Simulation summary

When PtEr6Cl10 in P-1 is calculated with HSE06 (remark: 4f levels left out), the calculated smallest valence-to-conduction band separation at the same k-point is 1.36 eV and the calculated band gap in the presence of spin-orbit coupling is 1.15 eV.
When cadmium beryllium selenide (CdBe$_2$Se$_3$) in Fdd2 is calculated with HSE06, the calculated smallest valence-to-conduction band separation at the same k-point is 3.34 eV.
When KBa$_3$CaB$_3$N$_6$ in R$\bar{3}$m is calculated with HSE06, the calculated smallest valence-to-conduction band separation at the same k-point is 3.68 eV, the calculated band gap in the presence of spin-orbit coupling is 3.50 eV, the density ρ is 4.15 g/cm^3 and the E$_{hull}$ (compound itself excluded from the hull) is -3 meV/atom.
We ran HSE06+D3 on HgCdGeS4 in Pc and found that its calculated smallest valence-to-conduction band separation at the same k-point is 2.69 eV, its calculated band gap in the presence of spin-orbit coupling is 2.67 eV, its density ρ is 5.20 g/cm^3 and its E$_{hull}$ (compound itself excluded from the hull) is 10 meV/atom.
We ran r²SCAN on Si2AsH4 in R-3 and found that its calculated smallest valence-to-conduction band separation at the same k-point is 4.34 eV.
We ran HSE06 on barium gallium nitride (Ba$_3$GaN$_3$) in P6$_3$/m and found that its calculated smallest valence-to-conduction band separation at the same k-point is 1.28 eV and its calculated band gap in the presence of spin-orbit coupling is 1.17 eV.
We ran r²SCAN on K$_8$Tl$_3$Ta$_2$O$_6$F$_9$ in I4/mmm and found that its calculated smallest valence-to-conduction band separation at the same k-point is 3.53 eV.
We ran HSE06 on BaPd2Se3 in P41212 and found that its calculated smallest valence-to-conduction band separation at the same k-point is 1.50 eV and its calculated band gap in the presence of spin-orbit coupling is 1.26 eV.
We ran HSE06 on RbAgCuVS4 in Ama2 and found that its calculated smallest valence-to-conduction band separation at the same k-point is 2.07 eV and its calculated band gap in the presence of spin-orbit coupling is 2.07 eV.
When mercury beryllium telluride (HgBe$_7$Te$_8$) in C2 is calculated with HSE06, the calculated smallest valence-to-conduction band separation at the same k-point is 2.50 eV and the calculated band gap in the presence of spin-orbit coupling is 2.16 eV.
When magnesium hafnium oxide (Mg$_2$HfO$_4$) in I4/mmm is calculated with HSE06, the calculated smallest valence-to-conduction band separation at the same k-point is 5.98 eV, the density ρ is 6.10 g/cm^3 and the E$_{hull}$ (compound itself excluded from the hull) is 134 meV/atom.
We ran HSE06 on Zn$_2$GaPN$_4$ in I$\bar{4}$ and found that its calculated smallest valence-to-conduction band separation at the same k-point is 4.41 eV and its calculated band gap in the presence of spin-orbit coupling is 3.88 eV.